Within PBEsol, fully quasi-harmonic, diyttrium trisulfide in C2/m is found to have a mean linear thermal expansion coefficient at 300 K (full QHA, PBEsol) of 10.2 10⁻⁶/K.
Within DFT-r2SCAN, NaTeO3 in R3 is found to have an atomic volume of 13 Å³/atom.
Within DFT-PBEsol, TiCo2P6 in P21/c is found to have a density ρ of 4.72 g cm⁻³ and a density of states at the Fermi level of 0.49 per eV per atom.
Within r2SCAN+rVV10, NbSe2I2 in P-1 is found to have an E_f of -0.7 eV/atom.
Within r2SCAN+rVV10, Mg3TeF4 in P-4m2 is found to have a magnetic moment of 0.0 μB per atom.
r-boron monosulfide in R-3m (temperature: 300, carriers: holes, doping: 19) was studied in DFT-r2SCAN, where its ε∞ (AMSET input) equals 5.9.
Within r2SCAN, of the electrons alone, at long wavelengths, AgInGeSe4 in I-4 is found to have a refraction index of 2.765 and a birefringence of 0.005.
Within DFT-PBEsol, Zn2H4C(CO3)2 in Cm is found to have an E_f of -1.0 eV/atom.
SnTe in Cmc21 was studied in an independent-particle absorption spectrum (r2SCAN+rVV10, shifted to HSE06's gap), where its Δn at 589 nm equals 1.929, its real part of the complex refractive index at 589 nm equals 6.00 and its calculated absorption onset offset E_onset − Eg equals 0.52 eV. In the lab, SnTe (rock salt, Fm-3m) shows a refractive index of 6.5 (300 K).
ScCu2Si2 in I4/mmm was studied in DFT-r2SCAN, where its calculated E_gap equals 0.0 eV.
Within DFT-r2SCAN, Li2SrSiS4 in I-42m is found to have a density ρ of 2.61 g cm⁻³, an E_compound − E_competing phases of -25 meV per atom and a cohesive energy of 4.26 eV/atom. Experiment gives it a density of 2.661 g/cm³ (tetragonal, X-ray density).
Within anisotropic Eliashberg theory in PBEsol, ScNb3Ru4 in Im-3m is found to have an anisotropic Eliashberg Tc of 20.2 K.
Sc3IrC4 in C2/m was studied in DFT-r2SCAN, where its E_f equals -0.6 eV/atom.
TaAu2 in P6/mmm was studied in DFT-r2SCAN, where its density ρ equals 18.61 g cm⁻³, its E_compound − E_competing phases equals 49 meV per atom, its cohesive energy equals 4.94 eV/atom and its density of states at the Fermi level equals 0.27 per eV per atom.
Within DFT-r2SCAN, Rh2ZnIn in Fm-3m is found to have an E_f of -0.5 eV/atom.
Na2WO4 in Fd-3m was studied in GW (G0W0 from r2SCAN), where its calculated E_gap equals 7.9 eV.